Computed values

α-cristobalite SiO2(101) terminated by 4.9 non-geminal single silanol groups per nm², reaction O-Fe(C5H5)* + N2H4 → O-Fe(NHNH2)* + CpH (co-reactant's ligand exchange; following O-H* + FeCp2 → O-Fe(C5H5)* + CpH; the grafted Fe is bonded to one O and one OH of the surface), 1.63 nm² surface cell
functional: transition-state theory on ωB97M-V//r2SCAN+rVV10
remark: r2SCAN+rVV10 missed its lab check on barriers; a lower path may exist; the products lie above the transition state
log10 of the rate constant of crossing the barrier in s⁻¹ (from the adsorbed state, 400 °C): 0.6